Computed values

r2SCAN predicts that TiSiO₄ (Cmmm) has a direction-averaged hole mass mh (harmonic mean) of 1.738 mₑ.
PBEsol gives HgCd₂BeSe₄ (Pmm2) (remark: doubtful) a direction-averaged hole mass mh (harmonic mean) of 0.154 mₑ.
r2SCAN gives BaNa₄P₂ (R3̄m) a direction-averaged hole mass mh (harmonic mean) of 0.792 mₑ.
LDA gives ordered MgS₀.₂₅Te₀.₇₅ (R3m) a direction-averaged hole mass mh (harmonic mean) of 0.441 mₑ.
rVV10 predicts that ordered Ga₀.₅Al₀.₅Se (P6̄m2) has a direction-averaged hole mass mh (harmonic mean) of 0.237 mₑ, a Hill-averaged shear modulus GH of 18.00 GPa, an isotropic Young's modulus in the Voigt–Reuss–Hill (VRH) scheme of 45.42 GPa, an elastic constant C11 of 87.98 GPa and an elastic constant C12 of 25.23 GPa.
LDA gives SnMgF₆ (Fm3̄m) (remark: doubtful) a direction-averaged hole mass mh (harmonic mean) of 2.613 mₑ.
PBEsol predicts that Zn2Cd3In2S8 (F222) has a direction-averaged hole mass mh (harmonic mean) of 0.451 mₑ, a Hill-averaged shear modulus GH of 20.34 GPa, an isotropic Young's modulus in the Voigt–Reuss–Hill (VRH) scheme of 53.77 GPa, a highest Γ-point phonon frequency of the simulation cell of 321.4 cm⁻¹, an excess enthalpy over a mechanical mixture of I4̄m2 Zn₅In₂S₈ and I4̄m2 Cd₅In₂S₈ of 6.393 meV per atom and a Hill-averaged Poisson ratio of 0.322.
LDA predicts that MgZnZrTiN4 (P2/m) (remark: doubtful) has a direction-averaged hole mass mh (harmonic mean) of 0.749 mₑ.